With LAK on r2SCAN geometries, we obtain for an O atom (bonded to 4 In; 3.02 Å from the defect) at interstitial H (charge -1; as a hydroxyl; nearest metals In at 2.4 Å, In at 2.5 Å, In at 2.5 Å, In at 2.6 Å and In at 3.1 Å) in amorphous In-Ga-Zn-O (In:Ga:Zn = 10:1:1) (remark: such values missed their lab check; a learned potential made the glass; it may ionize in a larger cell; metals trap two of the electrons, and in HSE06 such forms are almost never as stable as charge +1; includes a lasting rearrangement of the glass) an oxygen-17 quadrupolar coupling C_Q of -1.50 MHz.

With LDA on r2SCAN+rVV10 geometries, we obtain for a shorted FeCAP made of (111)-oriented Pca21 ZrO$_2$ and (0001)-oriented, molybdenum-terminated MoN electrodes (6-cation-layer monodomain film, abrupt interfaces, NiAs-type MoN electrodes strained to match, cubic fluorite as the polarization reference) (remark: not checked against measurements; the film became distorted at an interface) an internal electric field along the film normal (positive along the polarization) of -1.2 MV/cm.

Calculations on an O atom (bonded to C, and to 2 Mo of the surface) of intact adsorbed EtCOOH on Mo(110) with one threefold-site O atom per two top-layer Mo atoms (2×1 periodicity) (surface concentration Γ = 0.89 nm⁻²) with RPBE ΔSCF on r2SCAN+rVV10 geometries (remark: its lab check passed, but had no case like this) yield an E$_B$(O 1s) (E$_F$ = 0, calibrated to one experimental line) of 532.78 eV.

Calculations on Ru substituting for one Si atom in the top layer of the Co/Si-terminated CoSi(100) surface with rev-vdW-DF2 (remark: this method missed its lab check on pure metals; the clean slab may be magnetic) yield a substitutional formation energy E$_{form}$ (Ru supplied by solid ruthenium, Si removed to solid silicon) of 2.26 eV.

With harmonic transition-state theory on r2SCAN+rVV10//rev-vdW-DF2, we obtain for the reaction CH2CCHCCH* → CH2CCH* + CHC* on Al-terminated RuAl(100) (remark: the same calculation in rev-vdW-DF2 missed its lab check on barriers) a log10 k$_f$(200 °C) in s⁻¹ of -1.5, a log10 k$_f$(300 °C) in s⁻¹ of 1.1, a log10 k$_f$(400 °C) in s⁻¹ of 3.0, a log10 of the site-normalized backward rate constant in s⁻¹ at unit coverages, 300 °C of 6.6 and a log₁₀ of the surface reaction probability per collision from the gas phase at 300 °C of 0.0.

With ωB97X-D3(BJ), we obtain for gaseous SiF4(PMe3) (name: tetrafluoro(trimethylphosphine)silicon) a zero-point vibrational energy of 3.473 eV.

Calculations on a hydrogen–hydrogen defect pair (H$_\text{i}$–H$_\text{i}$) in diamond cubic elemental silicon (Fd$\bar{3}$m, no. 227) (charge 0, nearly D2d symmetry, atom: the other of the defect's two H, with 1 H as neighbours) with DFT-r2SCAN yield a largest eigenvalue of the on-site force-constant matrix (all other atoms held fixed) of 27.4 eV/Å², an on-site force constant along the intermediate principal axis (all other atoms fixed) of 1.28 eV/Å², an on-site force constant along the softest direction (all other atoms fixed) of 0.84 eV/Å² and a decrease in harmonic zero-point energy on replacing hydrogen with deuterium of 56 meV.

Calculations on an O atom (of a hydroxyl; neighbours In at 2.11 Å (which has 5 O), In at 2.15 Å (5 O); H at 0.990 Å; 0.99 Å from the defect) at interstitial H (charge +1; as a hydroxyl; nearest metals In at 2.6 Å, In at 2.6 Å, In at 2.7 Å, In at 3.2 Å and In at 3.5 Å) in amorphous In-Ga-Zn-O (In:Ga:Zn = 4:1:1) with HSE06 on r2SCAN geometries (remark: such values missed their lab check; a learned potential made the glass; the structure isn't a minimum in HSE06) yield an oxygen-17 quadrupolar coupling C_Q of -5.00 MHz and an EFG asymmetry parameter η of 0.85.